{"formula": "C(ads) on WSi2(112) (tetragonal, Si termination, Si precoverage 14.5 nm⁻²)", "case": "lateral cell area: 1.24 nm²", "xc": "r2SCAN+rVV10//rev-vdW-DF2", "remark": "the same calculation in rev-vdW-DF2 missed its lab check on clean surfaces; the surface itself rearranges; the search may have missed a lower arrangement of the layer", "E_ads − E_ads(clean surface), positive if weaker [eV]": -1.50}
{"formula": "atomic H adsorbed on Ir(211) precovered with 2.2 acac per nm²", "case": "1.82 nm² cell, acac: acetylacetonate", "xc": "rev-vdW-DF2", "remark": "this method missed its lab check on clean surfaces; the clean surface's cell may differ in width", "E_ads − E_ads(clean surface), positive if weaker [eV]": 0.30}
{"formula": "SiHCl3 adsorbed on Si-terminated NbSi2(10-12) precovered with 11.7 F per nm²", "case": "1.53 nm² cell", "xc": "r2SCAN+rVV10//rev-vdW-DF2", "remark": "the same calculation in rev-vdW-DF2 missed its lab check on clean surfaces; the surface itself rearranges; the layer rearranges into a lower form than its reference; an adsorbed state may be short-lived; may include a further rebuilding of the surface", "E_ads − E_ads(clean surface), positive if weaker [eV]": 0.00}
{"formula": "MoO2Br2 adsorbed on Mo(321) precovered with 5.4 Al per nm²", "case": "1.11 nm² cell", "xc": "optB88-vdW//rev-vdW-DF2", "remark": "the same calculation in rev-vdW-DF2 missed its lab check on clean surfaces; it may split as it lands; an adsorbed state may be short-lived", "E_ads − E_ads(clean surface), positive if weaker [eV]": 0.84}
{"formula": "H2 adsorbed on Ru(0001) precovered with 2.9 PF3 per nm²", "case": "1.02 nm² cell", "xc": "r2SCAN+rVV10//rev-vdW-DF2", "remark": "the same calculation in rev-vdW-DF2 missed its lab check on clean surfaces; it may split as it lands", "E_ads − E_ads(clean surface), positive if weaker [eV]": -0.01}
{"formula": "SiCl4 adsorbed on Si-terminated PtSi(011) (axes b < a < c) carrying 10.1 preadsorbed Pt per nm²", "case": "lateral cell area: 1.58 nm²", "xc": "optB88-vdW//rev-vdW-DF2", "remark": "the same calculation in rev-vdW-DF2 missed its lab check on clean surfaces; it binds differently on the clean surface", "E_ads − E_ads(clean surface), positive if weaker [eV]": -0.23}
{"formula": "Al(CH3)2Cl on Al3Ta(110) with Al termination and an I precoverage of 5.7 per nm²", "case": "lateral cell area: 1.4 nm²", "xc": "RPBE//rev-vdW-DF2", "remark": "the same calculation in rev-vdW-DF2 missed its lab check on clean surfaces; it binds differently on the clean surface", "E_ads − E_ads(clean surface), positive if weaker [eV]": 0.62}
{"formula": "Rh(CH2CHCH2)(CO)2 adsorbed on Rh(211) with an O precoverage of 7.5 nm⁻²", "case": "lateral cell area: 1.07 nm²", "xc": "RPBE//rev-vdW-DF2", "remark": "the same calculation in rev-vdW-DF2 missed its lab check on clean surfaces; the layer rearranges into a higher form than its reference, and a lower one may exist; it binds differently on the clean surface", "E_ads − E_ads(clean surface), positive if weaker [eV]": 2.10}
{"formula": "SiH2Cl adsorbed on Si-terminated tetragonal MoSi2(112) precovered with 6.5 Br per nm²", "case": "1.24 nm² cell", "xc": "rev-vdW-DF2", "remark": "this method missed its lab check on clean surfaces; the surface itself rearranges; the layer rearranges into a higher form than its reference, and a lower one may exist; an adsorbed state may be short-lived; the layer has a lower arrangement that the search missed", "E_ads − E_ads(clean surface), positive if weaker [eV]": 0.81}
{"formula": "H2(ads) on (Co,Si)-terminated CoSi(100) with H preadsorbed at 17.9 nm⁻²", "case": "lateral cell area: 1.17 nm²", "xc": "rev-vdW-DF2", "remark": "this method missed its lab check on clean surfaces; it binds differently on the clean surface", "E_ads − E_ads(clean surface), positive if weaker [eV]": 0.58}
{"formula": "Ru(tmm)(CO)3 adsorbed on Al-terminated RuAl(100) precovered with 14.9 Al per nm²", "case": "1.61 nm² cell, tmm: trimethylenemethane", "xc": "rev-vdW-DF2", "remark": "this method missed its lab check on clean surfaces; the surface itself rearranges; an adsorbed state may be short-lived; the layer is metastable; it binds differently on the clean surface", "E_ads − E_ads(clean surface), positive if weaker [eV]": -0.75}
{"formula": "EtCp adsorbed on Ni/Si-terminated NiSi(111) precovered with 1.9 (EtCp) per nm²", "case": "1.54 nm² cell", "xc": "RPBE//rev-vdW-DF2", "remark": "the same calculation in rev-vdW-DF2 missed its lab check on clean surfaces; the clean surface's cell may differ in width", "E_ads − E_ads(clean surface), positive if weaker [eV]": 0.23}
{"formula": "AlH(CH3)2 adsorbed on an Al3Sc(111) surface terminated by aluminum and scandium and already carrying 3.0 cyclopentadienyl ligands per square nanometer", "case": "lateral cell area: 2.03 nm²", "xc": "RPBE//rev-vdW-DF2", "remark": "the same calculation in rev-vdW-DF2 missed its lab check on clean surfaces; the surface itself rearranges; an adsorbed state may be short-lived; may include a further rebuilding of the surface; the clean surface's cell may differ in width", "E_ads − E_ads(clean surface), positive if weaker [eV]": 0.59}
{"formula": "TaBr5 adsorbed on Si-terminated TaSi2(10-12) precovered with 13.8 H per nm²", "case": "1.53 nm² cell", "xc": "r2SCAN+rVV10//rev-vdW-DF2", "remark": "the same calculation in rev-vdW-DF2 missed its lab check on clean surfaces; it may split as it lands; an adsorbed state may be short-lived; the clean surface was searched harder than the layer; it binds differently on the clean surface", "E_ads − E_ads(clean surface), positive if weaker [eV]": 1.06}
{"formula": "SiH2Cl2 adsorbed on Si-terminated C54-TiSi2(111) precovered with 3.9 (Cp) per nm²", "case": "1.82 nm² cell", "xc": "optB88-vdW//rev-vdW-DF2", "remark": "the same calculation in rev-vdW-DF2 missed its lab check on clean surfaces; an adsorbed state may be short-lived; the layer has a lower arrangement that the search missed; the clean surface's cell may differ in width; it binds differently on the clean surface", "E_ads − E_ads(clean surface), positive if weaker [eV]": -0.06}
{"formula": "Si2H6 adsorbed on Si-terminated Mo3Si(110) precovered with 3.7 PF3 per nm²", "case": "1.35 nm² cell", "xc": "RPBE//rev-vdW-DF2", "remark": "the same calculation in rev-vdW-DF2 missed its lab check on clean surfaces; the layer rearranges into a higher form than its reference, and a lower one may exist; an adsorbate has partly split", "E_ads − E_ads(clean surface), positive if weaker [eV]": 1.10}
{"formula": "SiH3SiH2SiH2 adsorbed on Ru/Si-terminated CsCl-type RuSi(110) precovered with 7.2 Cl per nm²", "case": "lateral cell area: 0.97 nm²", "xc": "optB88-vdW//rev-vdW-DF2", "remark": "the same calculation in rev-vdW-DF2 missed its lab check on clean surfaces; the surface itself rearranges; the layer rearranges into a higher form than its reference, and a lower one may exist; an adsorbate has partly split", "E_ads − E_ads(clean surface), positive if weaker [eV]": 2.01}